Computed values

With optB88-vdW, we obtain for tetragonal Ag₄TiTe₄ (space group I4̄2m) (-4.5% biaxial strain in the (110) plane) an average volume per atom of 28.2 Å^3/atom.
Calculations on hexagonal LaIr₃Rh₂ (space group P6/mmm) with PET-OMat-S (machine-learned potential) yield an average volume per atom of 17.9 Å^3/atom.
Calculations on HgInNO (space group Pmc21) with PBEsol yield an average volume per atom of 16.5 Å^3/atom.
With PBEsol, we obtain for GeSe2 (space group I-42d) an average volume per atom of 26.8 Å^3/atom.
Calculations on rhombohedral CBiO₃ (space group R3̄m) with optPBE-vdW yield an average volume per atom of 14.2 Å^3/atom.
Calculations on orthorhombic CsKPdI₄ (space group Pmmm) with PBEsol yield an average volume per atom of 44.9 Å^3/atom.
Calculations on cubic ScAgCuMg (space group F4̄3m) with r2SCAN yield an average volume per atom of 17.5 Å^3/atom.
With PBEsol, we obtain for rhombohedral Ga₄Al₃NAs₆ (space group R3m) an average volume per atom of 20.9 Å^3/atom.
With LDA, we obtain for triclinic Se₅S₃ (space group P1) an average volume per atom of 24.4 Å^3/atom.
With r²SCAN+rVV10, we obtain for tetragonal CuPN₂ (space group I4̄2d) an average volume per atom of 9.5 Å^3/atom.
Calculations on CsAuCdSe2 (space group Cmme) (-0.75% biaxial strain in the (001) plane) with PET-OMAD-S (machine-learned potential) yield an average volume per atom of 29.6 Å^3/atom.
With PET-OMat-S (machine-learned potential), we obtain for HfNiCuIn (space group F-43m) an average volume per atom of 15.8 Å^3/atom.
With PBEsol, we obtain for rhombohedral SrMg₂TeO₆ (space group R3̄) (at 10 GPa) an average volume per atom of 11.9 Å^3/atom.
Calculations on AgInSiSe4 (space group I-4) with MS1 yield an average volume per atom of 26.5 Å^3/atom.
Calculations on Zn3HgW2O8 (space group P1) (+2.4% uniaxial strain along [001]) with PBEsol yield an average volume per atom of 14.0 Å^3/atom.
With r²SCAN+rVV10, we obtain for ReNCl4 (space group I4) (at 6 GPa) an average volume per atom of 18.8 Å^3/atom.